Simulation summary

r²SCAN gives a neutral Nb vacancy in NbMn2 [P63/mmc] (36-atom cell) a mean outward shift of the defect site's first shell of neighbours of -0.042 Å and a largest shift of a host atom of 0.319 Å.